Calculations on the surface reaction CH3C(a) → CH2C(a) + H(a) on the Si termination of HfSi(210) (unit cell axes b < c < a) with rev-vdW-DF2 (remark: this method missed its lab check) yield an activation energy (Ea) relative to the adsorbed reactant state of 0.57 eV.
With optB88-vdW//rev-vdW-DF2, we obtain for the decomposition of adsorbed AlBr to Al and Br adatoms over aluminum-terminated Al3Ti(110) (remark: the same calculation in rev-vdW-DF2 missed its lab check) an activation energy (Ea) relative to the adsorbed reactant state of 0.61 eV and an energy of the activated complex relative to the reactant in the gas phase of -1.41 eV.
With rev-vdW-DF2, we obtain for the SiH2CH2CHCH2* fragmentation step giving CH2CHCH2* + SiH2* on a CoSi2(110) slab with an Co/Si mixed termination (remark: this method missed its lab check; the barrier may be too low, as DFT didn't follow the whole path; a much lower path may exist) an activation energy (Ea) relative to the adsorbed reactant state of 1.13 eV.
With optB88-vdW//rev-vdW-DF2, we obtain for the reaction Rh(acac)(CO)2* → Rh(acac)(CO)* + CO* on Rh(111) precovered with 1.3 acac per nm² (1.57 nm² cell, acac: acetylacetonate) (remark: the same calculation in rev-vdW-DF2 missed its lab check on clean surfaces' barriers) an activation energy (Ea) relative to the adsorbed reactant state of 0.40 eV, an energy of the activated complex relative to the reactant in the gas phase of -2.90 eV and a change in transition-state energy from the clean surface, with both energies relative to the gas of 0.13 eV.
Calculations on the surface reaction Ti(NH2)F3(ads) → Ti(HF)(NH)F2(ads) on TiN(100) with N/Ti termination with r2SCAN+rVV10//rev-vdW-DF2 (remark: the same calculation in rev-vdW-DF2 missed its lab check) yield an activation energy (Ea) relative to the adsorbed reactant state of 3.01 eV.
Calculations on the loss of one H atom from adsorbed CHCHCO to the Ni(111) surface, leaving CCHCO* and H* with rev-vdW-DF2 (remark: this method missed its lab check) yield an activation energy (Ea) relative to the adsorbed reactant state of 0.67 eV.
Calculations on the reaction SiCl3* → SiCl2* + Cl* on Si-terminated ZrSi2(021) (axes c < a < b) with r2SCAN+rVV10//rev-vdW-DF2 (remark: the same calculation in rev-vdW-DF2 missed its lab check; the barrier may be too low, as DFT didn't follow the whole path) yield an activation energy (Ea) relative to the adsorbed reactant state of 0.50 eV.
Calculations on the loss of one Cl atom from adsorbed MoO2Cl2 to the Mo(110) surface, leaving MoO2Cl* and Cl* with r2SCAN+rVV10//rev-vdW-DF2 (remark: the same calculation in rev-vdW-DF2 missed its lab check; it probably has a faster way to split) yield an activation energy (Ea) relative to the adsorbed reactant state of 0.52 eV and an energy of the activated complex relative to the reactant in the gas phase of -5.05 eV.
Calculations on the surface step AlH2(N(CH3)2)* → AlH(N(CH3)2)* + H* on the Al/Sc-terminated Al3Sc(111) surface with rev-vdW-DF2 (remark: this method missed its lab check) yield an activation energy (Ea) relative to the adsorbed reactant state of 0.34 eV and an energy of the activated complex relative to the reactant in the gas phase of -1.70 eV.
With r2SCAN+rVV10//rev-vdW-DF2, we obtain for O2* dissociation to 2 O* on Cp/Ru(0001) at 1.3 Cp/nm² (1.59 nm² cell) (remark: the same calculation in rev-vdW-DF2 missed its lab check on clean surfaces' barriers; an adsorbed state may be short-lived; it may split as it lands) an activation energy (Ea) relative to the adsorbed reactant state of 0.03 eV.
Calculations on the loss of one Cl atom from adsorbed Zn(C2H5)Cl to the Ir(111) surface, leaving Zn(C2H5)* and Cl* with rev-vdW-DF2 (remark: this method missed its lab check; a bond is so stretched that an adsorbate may be little more than its pieces) yield an activation energy (Ea) relative to the adsorbed reactant state of 0.04 eV.
With r2SCAN+rVV10//rev-vdW-DF2, we obtain for the reaction COH* → OH* + C* on Si-terminated C49-TiSi2(021) (axes a < c < b) (remark: the same calculation in rev-vdW-DF2 missed its lab check) an activation energy (Ea) relative to the adsorbed reactant state of 0.28 eV.
Calculations on the loss of one O atom from adsorbed CH3CH(CH3)NC(CH3)NC(CH3)2O to the Cu(111) surface, leaving CH3CH(CH3)NC(CH3)NC(CH3)CH3* and O* with r2SCAN+rVV10//rev-vdW-DF2 (remark: the same calculation in rev-vdW-DF2 missed its lab check) yield an activation energy (Ea) relative to the adsorbed reactant state of 1.00 eV.
Calculations on HCN_ads → CN_ads + H_ads on silicon-terminated Mo3Si(110) with RPBE//rev-vdW-DF2 yield an activation energy (Ea) relative to the adsorbed reactant state of 0.78 eV and an energy of the activated complex relative to the reactant in the gas phase of 0.11 eV.
Calculations on the CH3C(CH)NCHCHNC(CH)CH3* fragmentation step giving CH3C(CH)NCHCHN* + CH3CCH* on a NiAl(110) slab with an Al/Ni mixed termination with RPBE//rev-vdW-DF2 yield an activation energy (Ea) relative to the adsorbed reactant state of 1.86 eV.
With r2SCAN+rVV10//rev-vdW-DF2, we obtain for IrF4* → IrF3* + F* on Al/Ir-terminated IrAl(110) (remark: the same calculation in rev-vdW-DF2 missed its lab check; the saddle has no imaginary mode on a rigid slab; further bonds break past the saddle) an activation energy (Ea) relative to the adsorbed reactant state of 0.70 eV.
With RPBE//rev-vdW-DF2, we obtain for the CH3C(N)NCH(CH)CH2* fragmentation step giving CH3C(N)N* + CH2CHCH* on a CoAl(110) slab with an Al/Co mixed termination an activation energy (Ea) relative to the adsorbed reactant state of 0.58 eV.
With RPBE//rev-vdW-DF2, we obtain for the reaction AlH2(N(CH3)3)* → AlH(N(CH3)3)* + H* on Al-terminated θ-CuAl2(001) (remark: the surface itself rearranges) an activation energy (Ea) relative to the adsorbed reactant state of 0.53 eV.
With rev-vdW-DF2, we obtain for SiBr* → Br* + Si* on Si-terminated tetragonal MoSi2(112) (remark: this method missed its lab check; the surface itself rearranges) an activation energy (Ea) relative to the adsorbed reactant state of 0.21 eV.
With rev-vdW-DF2, we obtain for the reaction SiH3I* → SiH3* + I* on Co/Si-terminated CoSi(100) (remark: this method missed its lab check; it probably has a faster way to split) an activation energy (Ea) relative to the adsorbed reactant state of 0.28 eV and an energy of the activated complex relative to the reactant in the gas phase of -1.76 eV.
With r2SCAN+rVV10//rev-vdW-DF2, we obtain for the reaction SiFI2* → SiI2* + F* on Ru/Si-terminated CsCl-type RuSi(110) (remark: the same calculation in rev-vdW-DF2 missed its lab check) an activation energy (Ea) relative to the adsorbed reactant state of 1.50 eV.
Calculations on Al(CH3)F_ads → Al(CH3)_ads + F_ads on aluminum-terminated RuAl(100) with RPBE//rev-vdW-DF2 yield an activation energy (Ea) relative to the adsorbed reactant state of 0.91 eV.
Calculations on MoO(HCl)(NH)* → MoO(NH)* + HCl* on the Mo/N-terminated β-Mo2N(001) surface with r2SCAN+rVV10//rev-vdW-DF2 (remark: the same calculation in rev-vdW-DF2 missed its lab check; the barrier may be far too high, as the path may not begin at the reactant's lowest pose; only an estimate, as no saddle converged) yield an activation energy (Ea) relative to the adsorbed reactant state of 0.98 eV.
Calculations on the reaction Ni(CO)4* → Ni(CO)3* + CO* on Ni/Si-terminated NiSi(010) (axes b < a < c) with RPBE//rev-vdW-DF2 (remark: it probably has a faster way to split) yield an activation energy (Ea) relative to the adsorbed reactant state of 0.18 eV and an energy of the activated complex relative to the reactant in the gas phase of 0.19 eV.
With rev-vdW-DF2, we obtain for the loss of one Cl atom from adsorbed BCl3 to the W(110) surface, leaving BCl2* and Cl* (remark: this method missed its lab check) an activation energy (Ea) relative to the adsorbed reactant state of 0.11 eV and an energy of the activated complex relative to the reactant in the gas phase of -1.98 eV.
With optB88-vdW//rev-vdW-DF2, we obtain for SiH3I_ads → SiH2I_ads + H_ads on silicon-terminated TaSi2(10-12) (remark: the same calculation in rev-vdW-DF2 missed its lab check; it probably has a faster way to split; the saddle is mainly another motion than the bond's breaking) an activation energy (Ea) relative to the adsorbed reactant state of 0.06 eV and an energy of the activated complex relative to the reactant in the gas phase of -0.38 eV.
With RPBE//rev-vdW-DF2, we obtain for the reaction SiH4* → SiH3* + H* on Si-terminated NbSi2(10-12) an activation energy (Ea) relative to the adsorbed reactant state of 0.04 eV and an energy of the activated complex relative to the reactant in the gas phase of -0.18 eV.
With r2SCAN+rVV10//rev-vdW-DF2, we obtain for the reaction SiClN(CH3)2* → N(CH3)2* + SiCl* on Ni-terminated δ-Ni2Si(100) (axes b < a < c) (remark: the same calculation in rev-vdW-DF2 missed its lab check) an activation energy (Ea) relative to the adsorbed reactant state of 1.14 eV.
With RPBE//rev-vdW-DF2, we obtain for the dissociation Al(C2H5)2(acac)* → Al(C2H5)2* + acac* on the Al/Rh-terminated RhAl(110) surface (acac: acetylacetonate) (remark: only an estimate, as no saddle converged; the reactant is unbound in this method, so this means little) an activation energy (Ea) relative to the adsorbed reactant state of 1.08 eV.
With optB88-vdW//rev-vdW-DF2, we obtain for the dissociation of CH2CH* into C2H2* and H* on N-terminated ε-TaN(10-11) (remark: the same calculation in rev-vdW-DF2 missed its lab check; the barrier may be too low, as DFT didn't follow the whole path) an activation energy (Ea) relative to the adsorbed reactant state of 0.33 eV.
Calculations on the surface reaction SiHCl2(a) → SiHCl(a) + Cl(a) on the Si termination of TiSi(210) (unit cell axes b < c < a) with RPBE//rev-vdW-DF2 yield an activation energy (Ea) relative to the adsorbed reactant state of 0.16 eV.
Calculations on the reaction Hf(HI)(NH)* → Hf(NH)* + HI* on Hf/N-terminated HfN(100) with optB88-vdW//rev-vdW-DF2 (remark: the same calculation in rev-vdW-DF2 missed its lab check; the program warned about an electronic state; freeing the products takes more than this barrier; a reactant or product has no intact minimum; further bonds break past the saddle) yield an activation energy (Ea) relative to the adsorbed reactant state of 0.38 eV.